PBEsol gives a (100)-oriented Au2SnTe3 surface [No. 44] (6.8 Å slab) a DOS near EF (about ±0.2 eV) of 0.331 states/eV per atom. PBEsol+SOC gives MoGeSi [I4mm] a DOS near EF (about ±0.2 eV) of 0.141 states/eV per atom. LDA gives a (110)-oriented MoB4 surface [No. 71] (5.1 Å slab) a DOS near EF (about ±0.2 eV) of 0.394 states/eV per atom. WC gives a (11-20)-oriented ScAuGe surface [No. 186] (4.4 Å slab) a DOS near EF (about ±0.2 eV) of 0.390 states/eV per atom. WC predicts that the (110) surface of Fe3Si [Fm-3m] (5.9 Å film) has a DOS near EF (about ±0.2 eV) of 0.915 states/eV per atom, a spin polarization near EF of -39.37 % and a maximum local spin moment of 2.635 μB. LDA predicts that a (111)-oriented PdPt3 surface [No. 221] (9.1 Å slab) (remark: doubtful) has a DOS near EF (about ±0.2 eV) of 1.907 states/eV per atom. r2SCAN predicts that the (10-10) surface of TiNbRu4Al2 [R-3m] (3.7 Å film) has a DOS near EF (about ±0.2 eV) of 0.810 states/eV per atom. PBE+D3(BJ) predicts that a sheet of vulcanite (CuTe) [Pmmn] (2 layers) has a DOS near EF (about ±0.2 eV) of 0.356 states/eV per atom.